Simulation summary

When Al₈Cu₄Y [No. 139] (+2% biaxial strain in the (100) plane) is calculated with DFT (LDA), the calculated energy gap is 0.0 eV.
When Ta₃Al₃N₈ [No. 174] is calculated with DFT-r2SCAN (remark: doubtful), the harmonic mean of the directional hole effective masses is 1.415 m_e.
When CoRb₃Cs₃O₄ [No. 186] is calculated with DFT-r2SCAN, the magnetic moment per atom is 0.0 μB/atom.
We ran DFT-PBEsol on SnGeSi₆ [No. 160] (at 3 GPa) and found that its calculated min. direct gap is 0.153 eV.
When ZrSnS₂ [No. 166] (at 0.5 GPa) is calculated with DFT-PBEsol, the N(E) within ~0.2 eV of EF is 0.559 states/eV per atom and the average Fermi velocity is 5.492 10⁵ m/s.
When Ga4SbAs2P [P-42m] is calculated with DFT-PBE, the cell volume per atom is 24 Å3/atom.
We ran DFT-PBE on CuSbSe₂ (copper antimony diselenide) [No. 160] (remark: doubtful) and found that its a is 4.121 angstrom and its unit-cell parameter c is 21.65 angstrom.
When Zr₂Si₃C₅ [No. 156] is calculated with DFT-r2SCAN, the cell volume per atom is 13 Å3/atom.